Computed values

Q: What does HSE06 + SOC give for electrons as charge carriers in monoclinic Sr2Bi2O5 (P21/m, monoclinic)?
A: The Seebeck coefficient at 600 K and a carrier concentration of 1e+18 cm⁻³ is -675 uV/K, the Seebeck coefficient at 600 K and a carrier concentration of 1e+19 cm⁻³ is -477 uV/K, the Seebeck coefficient at 600 K and a carrier concentration of 1e+20 cm⁻³ is -281 uV/K and the Seebeck coefficient at 600 K and a carrier concentration of 1e+21 cm⁻³ is -101 uV/K.

Q: What does HSE06 + SOC give for holes in hexagonal ZrO (P-62m, hexagonal)?
A: The Seebeck coefficient at 600 K and a carrier concentration of 1e+18 cm⁻³ is -21 uV/K, the Seebeck coefficient at 600 K and a carrier concentration of 1e+19 cm⁻³ is -10 uV/K, the Seebeck coefficient at 600 K and a carrier concentration of 1e+20 cm⁻³ is 71 uV/K and the Seebeck coefficient at 600 K and a carrier concentration of 1e+21 cm⁻³ is 55 uV/K.